Crystal, Space group, Theory, Remark, Maximum atomic magnetic moment μ_max [μB], Saturation magnetic polarisation Js [T], Energy by which FM order is favored over the best competing order [meV per magnetic atom]
Pr2CuGaO6, #14, r²SCAN, 4f moments left out, 1.00, 0.00, -32